Calculated properties

At the vdW-DF3-opt2 level, HfSi (hafnium monosilicide) (space group P63/mmc, #194) (remark: doubtful: it includes the strain energy of another functional's geometry) shows a relative total energy (Pnma phase taken as zero) of 697.1 meV/atom. According to hybrid DFT (HSE06), NiSi (nickel monosilicide) (space group Fm-3m, #225) (remark: doubtful: it includes the strain energy of another functional's geometry) has a relative total energy (Pnma phase taken as zero) of 598.4 meV/atom. According to DFT (LDA), AgTlTe (space group Cmcm) (remark: doubtful: it includes the strain energy of another functional's geometry) has a relative total energy (Pnma phase taken as zero) of 9.30 meV/atom. According to DFT (LDA), hexagonal calcium hydride (relaxed from P63/mmc) has a relative total energy (Pnma phase taken as zero) of 37.56 meV/atom.